{"compound": "Zr6SiSb2", "space_group": "P-62m", "method": "PET-MAD-S 1.6 (machine-learned potential)", "elastic constant C44 [GPa]": 59.53, "Hill-averaged Poisson ratio": 0.296, "aggregate compressional wave velocity VP [km/s]": 4.982, "polycrystalline shear wave velocity [km/s]": 2.684, "Debye characteristic temperature from elastic data [K]": 318.7}
{"compound": "CsCrSe2", "space_group": "R-3m", "method": "MACE-MPA-0 (machine-learned potential)", "elastic constant C44 [GPa]": 20.07, "Hill-averaged Poisson ratio": 0.247, "aggregate compressional wave velocity VP [km/s]": 3.486, "polycrystalline shear wave velocity [km/s]": 2.021, "Debye characteristic temperature from elastic data [K]": 223.0}